Computed values

gaseous SO(OH)2, name: sulfurous acid | binary-encounter-Bethe (BEB) theory on G0W0 levels//ωB97X-D3(BJ) (remark: not checked against measurements) | total electron ionization cross section at 12 eV: 0.0570 Å² | total electron ionization cross section at 15 eV: 0.584 Å² | total electron ionization cross section at 20 eV: 2.02 Å² | total electron ionization cross section at 30 eV: 4.58 Å² | total electron ionization cross section at 50 eV: 7.15 Å² | total electron ionization cross section at 70 eV: 8.03 Å²
gaseous SiF(OSiH3), name: fluoro(siloxo)silicon | binary-encounter-Bethe (BEB) theory on G0W0 levels//ωB97X-D3(BJ) (remark: not checked against measurements) | total electron ionization cross section at 12 eV: 0.212 Å² | total electron ionization cross section at 15 eV: 1.09 Å² | total electron ionization cross section at 20 eV: 3.12 Å² | total electron ionization cross section at 30 eV: 6.24 Å² | total electron ionization cross section at 50 eV: 8.81 Å² | total electron ionization cross section at 70 eV: 9.45 Å²
gaseous WOCl4(OMe2), name: tetrachloro(dimethyl ether)oxotungsten | binary-encounter-Bethe (BEB) theory on G0W0 levels//ωB97X-D3(BJ) (remark: not checked against measurements) | total electron ionization cross section at 12 eV: 0.437 Å² | total electron ionization cross section at 15 eV: 3.36 Å² | total electron ionization cross section at 20 eV: 9.72 Å² | total electron ionization cross section at 30 eV: 18.6 Å² | total electron ionization cross section at 50 eV: 25.9 Å² | total electron ionization cross section at 70 eV: 27.4 Å²
gaseous SiCl3(NHMe), name: trichloro(methylamino)silane | binary-encounter-Bethe (BEB) theory on G0W0 levels//ωB97X-D3(BJ) (remark: not checked against measurements) | total electron ionization cross section at 12 eV: 0.240 Å² | total electron ionization cross section at 15 eV: 2.12 Å² | total electron ionization cross section at 20 eV: 6.40 Å² | total electron ionization cross section at 30 eV: 12.4 Å² | total electron ionization cross section at 50 eV: 17.2 Å² | total electron ionization cross section at 70 eV: 18.1 Å²
gaseous Cu(OAc)2, name: bis(acetato)copper | binary-encounter-Bethe (BEB) theory on G0W0 levels//ωB97X-D3(BJ) (remark: not checked against measurements) | total electron ionization cross section at 12 eV: 0.196 Å² | total electron ionization cross section at 15 eV: 1.37 Å² | total electron ionization cross section at 20 eV: 4.65 Å² | total electron ionization cross section at 30 eV: 10.1 Å² | total electron ionization cross section at 50 eV: 15.7 Å² | total electron ionization cross section at 70 eV: 17.6 Å²
gaseous SnMe(OMe)3, name: trimethoxo(methyl)tin | binary-encounter-Bethe (BEB) theory on G0W0 levels//ωB97X-D3(BJ) (remark: not checked against measurements) | total electron ionization cross section at 12 eV: 0.641 Å² | total electron ionization cross section at 15 eV: 2.35 Å² | total electron ionization cross section at 20 eV: 6.95 Å² | total electron ionization cross section at 30 eV: 13.8 Å² | total electron ionization cross section at 50 eV: 19.7 Å² | total electron ionization cross section at 70 eV: 21.2 Å²
gaseous Sn(OEt)4, name: tetraethoxotin | binary-encounter-Bethe (BEB) theory on G0W0 levels//ωB97X-D3(BJ) (remark: not checked against measurements) | total electron ionization cross section at 12 eV: 0.833 Å² | total electron ionization cross section at 15 eV: 3.68 Å² | total electron ionization cross section at 20 eV: 11.0 Å² | total electron ionization cross section at 30 eV: 22.1 Å² | total electron ionization cross section at 50 eV: 31.6 Å² | total electron ionization cross section at 70 eV: 34.0 Å²
gaseous SnH2(OMe)2, name: dihydridodimethoxotin | binary-encounter-Bethe (BEB) theory on G0W0 levels//ωB97X-D3(BJ) (remark: not checked against measurements) | total electron ionization cross section at 12 eV: 0.423 Å² | total electron ionization cross section at 15 eV: 1.72 Å² | total electron ionization cross section at 20 eV: 4.90 Å² | total electron ionization cross section at 30 eV: 9.50 Å² | total electron ionization cross section at 50 eV: 13.3 Å² | total electron ionization cross section at 70 eV: 14.2 Å²